## Ga6PAs2Sb3 (Pm), neutral Vac(Ga) center (site 5 of 6), relative to the pure elements, supercell of 24 atoms
PET-OMat-S (machine-learned potential) results
E_form: 1.91 eV

## In3GaO6 (R3), neutral Vac(In) center (site 1 of 3), relative to the pure elements, supercell of 40 atoms
DFT-PBEsol results
E_form: 8.22 eV

## HfTi3N4 (R-3m), neutral Vac(Ti) center (site 1 of 2), relative to the pure elements, supercell of 32 atoms
PET-OMAD-S (machine-learned potential) results
E_form: 3.52 eV

## TiSi4C5 (R3m), neutral Si(Ti) center, relative to the pure elements, supercell of 40 atoms
DFT-PBE results
remark: doubtful: it includes the strain energy of another functional's geometry
E_form: -0.29 eV

## W2MoGeSi5 (Cm), neutral Mo(W) center (next to 3 Ge and 7 Si), relative to the pure elements, supercell of 27 atoms
DFT-PBEsol results
E_form: -0.53 eV

## W2Mo2Se7Te (P3m1), neutral W-on-Mo antisite (next to 3 Se and 3 Te), 36-atom cell, from the pure elements
MACE-MPA-0+D3(BJ) (machine-learned potential) results
E_form: 0.45 eV

## Pb2TiSnO6 (Pmm2), neutral Vac(O) center (site 1 of 5), relative to the pure elements, supercell of 30 atoms
DFT-PBE results
E_form: 4.44 eV

## NbSnS2Se2 (P3m1), neutral S(i) center, relative to the pure elements, supercell of 24 atoms
r2SCAN+rVV10 results
remark: doubtful: it includes the strain energy of another functional's geometry
E_form: 1.47 eV

## Hf2TiVO8 (Pm), neutral Va(O) center (site 6 of 8), relative to the pure elements, supercell of 24 atoms
DFT-PBE results
remark: doubtful: it includes the strain energy of another functional's geometry
E_form: 6.09 eV

## GaB4P5 (Cm), neutral Vac(P) center (site 1 of 5), relative to the pure elements, supercell of 30 atoms
DFT-PBEsol results
E_form: 5.21 eV

## ZrTi3Si4 (Cmc2_1), neutral Vac(Si) center (site 2 of 3), relative to the pure elements, supercell of 32 atoms
PET-OMat-S (machine-learned potential) results
E_form: 2.52 eV

## GaAl2PAs2 (P3m1), neutral As-on-Ga antisite, 24-atom cell, from the pure elements
DFT-r2SCAN results
remark: doubtful: it includes the strain energy of another functional's geometry
E_form: 2.51 eV

## epsilon-Ti2N, neutral H(i) center, Ti-rich case, periodic cell with 24 atoms
DFT-PBE results
E_form: -0.47 eV

## PtTe (R-3m), neutral Te(Pt) center, Te-rich case, periodic cell with 28 atoms
PET-OMat-S (machine-learned potential) results
E_form: 0.38 eV

## GaBAs2 (R3m), neutral Ga vacancy, 28-atom cell, from the pure elements
DFT-PBE results
E_form: 1.32 eV

## In2Ga3As5 (Cm), neutral As vacancy (site 2 of 5), 30-atom cell, from the pure elements
revPBE+D3 results
remark: doubtful: it includes the strain energy of another functional's geometry
E_form: 1.92 eV

## B20 CoSi (P2_13), neutral Vac(Co) center, Si-rich case, periodic cell with 32 atoms
DFT-r2SCAN results
remark: doubtful: it includes the strain energy of another functional's geometry
E_form: 0.32 eV

## TaMo3S6Se2 (Pm), neutral S vacancy (site 5 of 6), 24-atom cell, from the pure elements
optB88-vdW results
remark: doubtful: it includes the strain energy of another functional's geometry
E_form: 3.46 eV

## TiPtSe4 (P-3m1), neutral Se vacancy (site 2 of 4), 36-atom cell, from the pure elements
DFT-PBE results
remark: doubtful: it includes the strain energy of another functional's geometry
E_form: 1.35 eV

## C15 MgCu2, neutral Cu(Mg) center, Mg-rich case, periodic cell with 24 atoms
DFT-PBE results
E_form: 0.98 eV

## GeSi2N4 (I-42d), neutral Vac(Si) center, relative to the pure elements, supercell of 28 atoms
DFT-PBE results
E_form: 10.21 eV

## W3MoS8 (P-6m2), neutral Vac(S) center (site 1 of 4), relative to the pure elements, supercell of 48 atoms
DFT-PBE results
remark: doubtful: it includes the strain energy of another functional's geometry
E_form: 2.96 eV

## HfZr3O8 (Pmm2), neutral Cu interstitial, 24-atom cell, from the pure elements
WC results
remark: doubtful: it includes the strain energy of another functional's geometry
E_form: 4.71 eV

## SrRuO3 (Cmcm), neutral Vac(O) center (5-fold site), relative to the pure elements, supercell of 30 atoms
DFT-r2SCAN results
remark: doubtful: it includes the strain energy of another functional's geometry
E_form: 3.82 eV